Simulation summary

When O interstitial near the amorphous HfO2/amorphous InGaZn4O7 interface (0.5 Å into the amorphous InGaZn4O7 from interface 1, bonded to 1 Ga + 1 Hf + 1 O at charge 0, bonded to 1 Ga + 1 Hf + 2 Zn at charge -2) is calculated with TASK (remark: one site in one model; a metastable level in HSE06; the glass itself may hold the carrier; the same calculation in HSE06 missed its lab check), the defect level (0/-1) above EV of a-InGaZn4O7 is 0.95 eV and the defect level (-1/-2) above EV of a-InGaZn4O7 is 0.87 eV.